First-principles data

Calculations on O on N's site next to S on N's site in wurtzite AlN (P63mc) (charge +1, spin 1/2, about C1 symmetry, nucleus: N with 4 Al at 1.86 to 1.90 Å, 1.86 Å from the atom with the most spin) with r2SCAN on HSE06 geometries (remark: this charge is never the stable one) yield a C$_Q$(¹⁴N) of -0.44 MHz and a N↑ − N↓ in the atom's Voronoi cell of 0.055 electrons.

Calculations on an O atom (neighbours Ga at 1.87 Å (which has 4 O), Ga at 1.87 Å (4 O), Ga at 1.92 Å (4 O)) in amorphous multicomponent oxide with In, Ga and Zn cations in a mole ratio of 2:3:1 (defect-free quenched configuration #8, spectral broadening 1 eV, measured ZnO peak used as the energy calibration standard) with r2SCAN with a full core hole (remark: not checked against measurements; a learned potential made the glass) yield an O K-edge absorption cross section at the 1st of 3 peaks of 1.37 Mb, an absolute height of the 2nd of 3 peaks in the oxygen K-edge absorption spectrum of 0.64 Mb and an O K-edge XAS peak height (absolute cross section, 3rd of 3 peaks) of 0.47 Mb.

Calculations on V$_{P}$-Mg$_{Ga}$ in GaP (charge +1, spin 1/2, about C3v symmetry, nucleus: P with 4 Ga at 2.32 to 2.39 Å, 2.32 Å from the atom with the most spin, mean of 3 alike) with r2SCAN on HSE06 geometries (remark: this charge is never the stable one; the isotropic part lacks core polarization) yield an A$_{iso}$(³¹P) of 7.39 MHz and a dipolar ³¹P hyperfine coupling T (A∥ = A$_{iso}$ + 2T) of 6.77 MHz.

With rev-vdW-DF2, we obtain for the band of the antisymmetric C-H stretch of CH2 bonded to C and N (the higher in wavenumber of 2 such; one mode per cell) at the reacting site before the step O-H* + (O)2Hf(NEtMe)2* → (O)3Hf(NEtMe)* + HNEtMe (earlier: Hf(NEtMe)4 binds at O-H and loses NEtMe as HNEtMe, then the grafted group loses NEtMe as HNEtMe to another O-H) on amorphous SiO$_2$ surface model (OH coverage = 4.1 nm⁻²) (slab model with a cell area of 1.5 nm²) (remark: one small patch, and a learned potential made the glass) a mean length of the bonds involved in the stretch of 1.106 Å.